1. monoclinic Hf3TiTe2 [C2/m]: r²SCAN+rVV10 magnetic moment per atom 0.00 μ_B/atom